compound	space group	case	method	remark	substitution energy [eV]
SiC	P3m1	Ir substituting for Si (site 5 of 5), 1 in 20	DFT (PBEsol)	-	4.46
tetragonal ZrTa2N	P4/nmm	carbon replacing nitrogen, 1 in 8	DFT (PBEsol)	-	1.73
trigonal Sc3PtAu2In3	P31m	zinc replacing indium, 1 in 9	MS-PBEl	doubtful: it includes the strain energy of another functional's geometry	0.36
rhombohedral Y2Sc2GaN5	R-3m	indium replacing scandium, 1 in 6	hybrid DFT (HSE06)	doubtful: it includes the strain energy of another functional's geometry	4.78